Computed values

Compound & Case & Method & Bond length Cl-Al [Å] & Height above the adsorbate-free surface's top heavy atom [Å] \\
\hline
bare Ir(111) slab & Cl atom (bonded to Al) of intact adsorbed AlCl3, surface coverage 0.98 nm⁻² & r²SCAN+rVV10 & 2.10 & 4.0 \\